Within r2SCAN+rVV10, P6/mmm NbAu2(11-20) grown on P-3m1 SrMg2As2(10-11) is found to have a shortest distance across of 2.58 Å and an interface dipole of 2.34 eV.

Within r2SCAN+rVV10, Fm-3m Pt(100) grown on I4/mmm Ba2ZrS4(001) is found to have a shortest distance across of 2.26 Å and an interface dipole of 2.77 eV.

P6_3/mmc V2GaC(0001) grown on Pnma YF3(010) was studied in r2SCAN+rVV10, where its shortest distance across equals 2.05 Å and its interface dipole equals 1.11 eV.

Within r2SCAN+rVV10, Pnma NiGe(001) grown on R-3m KNdS2(10-14) is found to have a shortest distance across of 2.31 Å and an interface dipole of 1.50 eV.

Imma Zn2SnO4(001) [spinel (100)] on P212121 KAs(010) was studied in r2SCAN+rVV10, where its shortest distance across equals 2.49 Å.

P4/mmm TiAl(110) grown on P4_2/nmc HfO2(001) was studied in r2SCAN+rVV10, where its shortest distance across equals 1.89 Å and its interface dipole equals 0.00503 eV.

Within r2SCAN+rVV10, P6/mmm YB2(10-10) on Fm-3m CeO2(111) is found to have a shortest distance across of 1.40 Å and an interface dipole of 0.412 eV.

Within r2SCAN+rVV10, P2_1/c MoO2(010) grown on R-3m Bi2Se3(0001) is found to have a shortest distance across of 3.03 Å and an interface dipole of 0.422 eV.

Within r2SCAN+rVV10, P6_3/mmc La(0001) grown on I-42d CuInTe2(103) is found to have a shortest distance across of 3.09 Å and an interface dipole of -1.20 eV.

Pnma TiSi(001) grown on I-42d ZnSnSb2(101) was studied in r2SCAN+rVV10, where its shortest distance across equals 2.54 Å and its interface dipole equals -0.506 eV.

Within r2SCAN+rVV10, I4/mmm TaNi2(001) grown on Fm-3m MgO(100) is found to have a shortest distance across of 2.10 Å and an interface dipole of 2.38 eV.

Fm-3m TiN(100) grown on Fd-3m Si(110), coincidence cell 2 was studied in r2SCAN+rVV10, where its shortest distance across equals 2.66 Å and its interface dipole equals -2.37 eV.

Within r2SCAN+rVV10, Fd-3m LuIr2(111) grown on P-3m1 ZrSe2(0001) is found to have a shortest distance across of 2.48 Å and an interface dipole of -1.43 eV.

Within r2SCAN+rVV10, P4/mcc TaTe4(100) grown on R-3m SrCN2(01-12) is found to have a shortest distance across of 2.44 Å and an interface dipole of 0.836 eV.

Within r2SCAN+rVV10, Im-3m Na(110) grown on R-3m CaGa2As2(11-20) is found to have a shortest distance across of 2.74 Å and an interface dipole of -0.803 eV.

Within r2SCAN+rVV10, Fm-3m Al(100) grown on Cmcm InBr(111), coincidence cell 4 is found to have a shortest distance across of 2.74 Å and an interface dipole of -0.140 eV.

Pm-3n Nb3Te(110) grown on I-42d AgInTe2(110) was studied in r2SCAN+rVV10, where its shortest distance across equals 2.76 Å and its interface dipole equals -1.20 eV.

Within r2SCAN+rVV10, Fm-3m Co2FeAl(111) grown on P4_2/nmc HfO2(101) is found to have a shortest distance across of 1.78 Å and an interface dipole of 0.101 eV.

P6_3/mmc C(0001) grown on Fm-3m Rb2PbCl6(111) was studied in r2SCAN+rVV10, where its shortest distance across equals 3.34 Å and its interface dipole equals -1.71 eV.

Within r2SCAN+rVV10, P63/mmc Zr(0001) on F-43m InP(111)A, fit 3 is found to have a shortest distance across of 2.49 Å and an interface dipole of 0.183 eV.

Im-3m Nb(110) grown on Pnma ScAlO3(100) was studied in r2SCAN+rVV10, where its shortest distance across equals 2.04 Å and its interface dipole equals 1.38 eV.

Within r2SCAN+rVV10, Fd-3m LiZn(111) grown on Fd-3m LaNi2(100) is found to have a shortest distance across of 2.24 Å.

Fm-3m YH2(111) grown on R-3m Al4C3(0001) was studied in r2SCAN+rVV10, where its shortest distance across equals 1.81 Å and its interface dipole equals -0.0410 eV.

Fm-3m TiN(100) on F-43m GaSb(100) was studied in r2SCAN+rVV10, where its shortest distance across equals 2.02 Å and its interface dipole equals -1.52 eV.

Within r2SCAN+rVV10, Fm-3m TiN(100) grown on I4/m Ba2CaWO6(110) is found to have a shortest distance across of 2.06 Å and an interface dipole of -0.289 eV.

P-3m1 PtSe2(0001) grown on Pmn2_1 Cu2HgSiS4(010) was studied in r2SCAN+rVV10, where its shortest distance across equals 2.50 Å and its interface dipole equals -0.173 eV.

Within r2SCAN+rVV10, Pm-3m ScPt3(100) grown on Pnnm RuSb2(010), coincidence cell 2 is found to have a shortest distance across of 2.57 Å and an interface dipole of 0.542 eV.

Pm-3m YPd3(100) grown on P4/nmm CaHI(001) was studied in r2SCAN+rVV10, where its shortest distance across equals 2.84 Å and its interface dipole equals 0.921 eV.

Within r2SCAN+rVV10, Fd-3m LaNi2(110) on I-42m Cu2ZnGeS4(110), fit 2 is found to have a shortest distance across of 2.14 Å and an interface dipole of -2.21 eV.

Within r2SCAN+rVV10, P63/mmc Ti3Al(10-10) on P21/c ZrO2(110) is found to have a shortest distance across of 2.00 Å and an interface dipole of 0.650 eV.

Pnma NiSi(001) grown on P-42_1m BaSe3(001) was studied in r2SCAN+rVV10, where its shortest distance across equals 2.24 Å and its interface dipole equals -1.02 eV.

Fm-3m Al(110) grown on Pm-3m Ca3PN(110), coincidence cell 2 was studied in r2SCAN+rVV10, where its shortest distance across equals 1.85 Å and its interface dipole equals 2.90 eV.